Calculated properties

Within r²SCAN+rVV10, GaN(0001), with NH2 on three in four of the top Ga atoms and NH3 on the rest, after adsorbing 1.0 HF per nm² (1.05 nm² cell) (remark: from a provisional projection; the polar slab has an unscreened field) is found to have a H-N ICOHP (avg.), added H attached to 1 N of -8.78 eV and an average covalent bond order ICOBI between H and N for newly added H bonded to 1 N of 0.90.